Computed values

SiH3CH3 on Si-terminated tetragonal MoSi2(112) in the presence of preadsorbed chlorine (8.1 × 10¹⁴ atoms/cm²), 1.24 nm² surface supercell by rev-vdW-DF2 (remark: this method missed its lab check on clean surfaces; the surface itself rearranges; the layer has a lower arrangement that the search missed; may include a further rebuilding of the surface) => surface binding energy of the adsorbate, Eb (negative if bound) -0.33 eV, shift in adsorption energy vs. the clean surface (positive if weaker) -0.01 eV
h-BN, V_B defect, at the measured lattice, charge 0, spin 1/2, about C2v symmetry, nucleus: N with 2 B at 1.40 to 1.41 Å, with the most spin, mean of 2 alike by r2SCAN on HSE06 geometries (remark: may be spin-contaminated) => ¹⁴N quadrupole coupling constant e²qQ/h 4.69 MHz, atomic spin population (Voronoi partitioning) 0.790 electrons
additional F atom in a-Ru37Ta37N26, in one cell, at the highest saddle of the easiest endless path, with nearby atoms Ta 2.07, Ta 2.13, Ru 2.14, Ru 2.24 Å away, without zero-point energy by PBEsol on rescaled r2SCAN geometries (remark: not checked against measurements; for H in metallic glasses such barriers are mostly above the measured ones; a learned potential made the glass) => Ea,perm (per atom, vs. F2 gas) 0.61 eV, diffusion energy barrier 3.00 eV
a free-standing (-111) film of 6 cation layers cut from monoclinic (P21/c) Hf0.5Zr0.5O2, Hf and Zr in alternate planes, with 2 H2O taken up on each face, doped with 1 La for Hf and 1 interstitial H per 44 Å² cell, dopants in the outermost cation layer at the face with the higher vacuum level before doping by r2SCAN+rVV10 (remark: not checked against measurements) => mean effective coordination number (ECoN) of La 5.9, average bond length d_avg at the La site 2.437 Å, mean QTAIM charge of La 2.21 e, shortest lanthanum–hydrogen distance 2.54 Å, average change in bond vectors far from the dopants 0.00 Å